Computed values

According to DFT-r2SCAN, orthorhombic Mg4ZnS2Se3 (Imm2, orthorhombic) ((001) plane strained biaxially by +1.5%, remaining dimensions unchanged) (remark: without LO-TO splitting) has a highest zone-center phonon frequency of 356 cm-1.